Compound & System & Theory & Remark & Result \\
\hline
interstitial H in non-crystalline In-Y oxide of metal ratio In:Y = 5:1 & mean across sites & HSE06 (relaxed in HSE06) & a learned potential made the glass; not checked against measurements; the RPA puts such levels lower in energy & +1/-1 charge-state transition level measured downward from the CBM (non-hydride configurations excluded at -1) -0.88 eV \\
the reaction AlCl3* → AlCl2* + Cl* on Al-terminated γ-TiAl(110) precovered with 6.6 I per nm² & 1.37 nm² cell & RPBE//rev-vdW-DF2 & the barrier may be far too high, as the path may not begin at the reactant's lowest pose; the surface itself rearranges; may include a further rebuilding of the surface; any barrier to entering the layer is left out & apparent activation energy relative to the gas-phase reactant 1.06 eV \\